With HSE06, we obtain for the Li_i-Cd_Ga associate in GaN (charge +1, spin 1/2, about Cs symmetry, nucleus: N with 3 Ga at 1.94 to 1.95 Å and 1 Cd at 2.19 Å, with the most spin) an a_iso(¹⁴N) of 18.0 MHz, a dipolar hyperfine coupling T of ¹⁴N (A∥ = A_iso + 2T) of 23.5 MHz, a ¹⁴N NQCC of 3.32 MHz, an electric field gradient asymmetry parameter of 0.04, a net unpaired spin inside the atomic Voronoi polyhedron of 0.483 electrons and a s-projected spin magnetization within the atom's PAW sphere of 0.013 electrons.

Calculations on the V_B-C_N associate in BN (F-43m, no. 216) (charge 0, spin 1, about C3v symmetry, nucleus: N with 4 B at 1.56 to 1.58 Å, 2.46 Å from the atom with the most spin, mean of 6 alike) with HSE06 yield an a_iso(¹⁴N) of 3.16 MHz, a dipolar hyperfine coupling T of ¹⁴N (A∥ = A_iso + 2T) of 1.21 MHz, a ¹⁴N NQCC of 0.19 MHz, an electric field gradient asymmetry parameter of 0.12, a net unpaired spin inside the atomic Voronoi polyhedron of 0.037 electrons and a s-projected spin magnetization within the atom's PAW sphere of 0.003 electrons.

With DD-PBE0 on HSE06 geometries, we obtain for the V_N-B_Al associate in AlN (charge +2, spin 1/2, about Cs symmetry, nucleus: N with 4 Al at 1.83 to 1.93 Å, 3.12 Å from the atom with the most spin, mean of 2 alike) an a_iso(¹⁴N) of 4.94 MHz, a dipolar hyperfine coupling T of ¹⁴N (A∥ = A_iso + 2T) of 1.37 MHz, a ¹⁴N NQCC of 0.39 MHz and a net unpaired spin inside the atomic Voronoi polyhedron of 0.027 electrons.

With r2SCAN on HSE06 geometries, we obtain for the Hf_Si-C_Si associate in β-Si3N4 (charge -3, spin 1/2, about C1 symmetry, nucleus: N with 1 C at 1.42 Å and 2 Si at 1.70 to 1.72 Å, 1.42 Å from the atom with the most spin) (remark: in a test radical the isotropic part was over 25% off the all-electron value) an a_iso(¹⁴N) of 7.38 MHz and a dipolar hyperfine coupling T of ¹⁴N (A∥ = A_iso + 2T) of 2.19 MHz.